{"compound": "cubic Ag4 La1 Zn1", "space_group": "F-43m, no. 216", "system": "Sm replacing La (SmLa), site fraction 1/4", "method": "DFT-PBEsol", "density of states N(E) averaged over approximately EF ± 0.4 eV [states/eV per atom]": 0.765, "spin polarization around the Fermi energy [%]": 38.29, "net spin magnetic moment per cell [Bohr magnetons]": 5.817, "maximum spin magnetic moment on a single atom [Bohr magnetons]": 5.636}
{"compound": "wolframite-type GaTaO4", "space_group": "P2/c", "method": "r²SCAN+rVV10", "formation energy [eV atom⁻¹]": -2.7}
{"compound": "rhombohedral Al1 As6 In5", "space_group": "R3, no. 146", "system": "neutral antisite Al on the In sublattice (AlIn) (site 1 of 3), simulation box of 24 atoms", "method": "DFT-r2SCAN", "average displacement of first-nearest-neighbor atoms away from the defect site [Å]": -0.141, "maximum displacement of a host atom from its unrelaxed position [Å]": 0.151}
{"compound": "tetragonal CrP (chromium phosphide)", "space_group": "I41md, no. 109", "system": "(100)-oriented surface, d_slab = 6.0 Å", "method": "DFT-PBEsol", "remark": "doubtful", "electron work function [eV]": 4.7}